Computed values

At the DFT-HSE06 level, W2MoC3 (Cm) shows an atomic volume of 10 Å^3/atom.
According to DFT-r2SCAN, ScInSe2O6F2 (Pm) has a lowest optical phonon frequency at Γ (imaginary shown as negative) of 59.99 cm^-1, an average ε∞ of 3.157 and an orientationally averaged refractive index in the long-wavelength limit of 1.777.
According to MN15, Pb2Bi2STe4 (R3m) has a theoretical minimum direct band gap of 1.560 eV.
According to SOGGA, KTlPb2Br6 (R3) has a hole effective mass (harmonic mean over directions) of 0.402 m₀, a Hill-averaged shear modulus GH of 4.66 GPa, an E_Hill of 12.99 GPa, a stiffness matrix element C11 of 29.45 GPa and a stiffness matrix element C12 of 20.72 GPa.
At the DFT-PBEsol level, Co2NiCu3Sn6 (R-3) (pressurized to 12 GPa) shows a lowest optical phonon frequency at Γ (imaginary shown as negative) of 81.65 cm^-1.
According to DFT-r2SCAN, Ca4SSe3 (P4/mmm) (remark: without LO-TO splitting) has a top zone-centre optical mode of 267 cm^-1.
According to N12-SX, CaRh3SnGe (P-6m2) (remark: doubtful) has a D(E) averaged from about 0.2 eV below to about 0.2 eV above EF of 0.331 states/eV per atom.
According to DFT-PBEsol, TaMnIrNi (Pmmm) has a net spin moment of 0.4 μB/atom.
According to DFT-r2SCAN, RbAsS2 (Cc) has an atomic volume of 32 Å^3/atom.
According to DFT-PBEsol, TiAg2Al3 (Pm) (fixed TiCu2Al3 cell) has a resistivity ρ at 300 K of 13 uOhm cm.
According to DFT-PBEsol, CuInSiS4 (I-4) (under biaxial strain of -1% in the (001) plane) has an atomic volume of 21 Å^3/atom.
According to DFT-r2SCAN, Sr3SSe2 (P-3m1) has a lowest optical phonon frequency at Γ (imaginary shown as negative) of 79.66 cm^-1, a κl,avg (300 K) of 7.539 W/(m·K), a κ_lat ⊥ c at 300 K of 7.611 W/(m·K), a lattice contribution to the c-axis thermal conductivity at 300 K of 7.395 W/(m·K) and an average lattice thermal conductivity of the isotopically pure crystal at 300 K of 7.734 W/(m·K).